Task: estimate the harmonic transition-state theory on rev-vdW-DF2 result for the decomposition of surface-bound Rh(CH2CHCH2)(CO)2 to surface-bound Rh(CH2CHCH)(CO)2 and H on Rh(111) with 7.9 coadsorbed CO per nm² (1.01 nm² cell) (remark: this method missed its lab check on clean surfaces' barriers; the barrier may be too high, as the path starts above the reactants' lowest state; the layer rearranges into a higher form than its reference, and a lower one may exist; may be too fast, as any rise to the separated fragments isn't counted).
Answer: log10 of the forward rate constant in s⁻¹ at 200 °C 3.0, log10 of the forward rate constant in s⁻¹ at 300 °C 4.8, log10 of the forward rate constant in s⁻¹ at 400 °C 6.1 and log10 of the reactive sticking coefficient at 300 °C, neglecting site blocking by the layer 0.0

Q: What does harmonic transition-state theory on r2SCAN+rVV10//rev-vdW-DF2 give for the reaction Mo(cyclo[CCHCHCHCH])CpCl2* → MoCpCl2* + cyclo[CCHCHCHCH]* on Mo(110) (remark: the same calculation in rev-vdW-DF2 missed its lab check on barriers; an adsorbate's ring lies on the surface, and has nearly left its metal)?
A: The log10 of the forward rate constant in s⁻¹ at 200 °C is 2.2, the log10 of the forward rate constant in s⁻¹ at 300 °C is 4.1 and the log10 of the forward rate constant in s⁻¹ at 400 °C is 5.4.

Task: estimate the harmonic transition-state theory on r2SCAN+rVV10//rev-vdW-DF2 result for the reaction Ir(MeCp)(cod)* + O* → Ir(cyclo[CCH2CH2CHCHCH2CH2CH])(MeCp)* + OH* on Ir(100) (cod: 1,5-cyclooctadiene) (remark: the same calculation in rev-vdW-DF2 missed its lab check on barriers; a lower path, on which other bonds change too, may exist).
Answer: log10 of the forward reaction rate per site in s⁻¹ at unit coverages and 200 °C 7.1, log10 of the forward reaction rate per site in s⁻¹ at unit coverages and 300 °C 8.1 and log10 of the forward reaction rate per site in s⁻¹ at unit coverages and 400 °C 8.8

Q: What does harmonic transition-state theory on RPBE//rev-vdW-DF2 give for the reaction Ru(CH2CHCHCH2)(PhEt)* → Ru(PhEt)* + CH2CHCHCH2* on Ru(0001) precovered with 7.5 NH per nm² (1.59 nm² cell, PhEt: ethylbenzene) (remark: an adsorbate's ring lies on the surface, and has nearly left its metal; the layer has a lower arrangement that the search missed; the barrier may be far too high, as the path may not begin at the reactant's lowest pose; a lower path may have been missed; only an estimate, as no saddle converged; may be too fast, as any rise to the separated fragments isn't counted; the reactant is unbound in this method, so this means little)?
A: The log10 of the forward rate constant in s⁻¹ at 200 °C is 3.3, the log10 of the forward rate constant in s⁻¹ at 300 °C is 5.6 and the log10 of the forward rate constant in s⁻¹ at 400 °C is 7.2.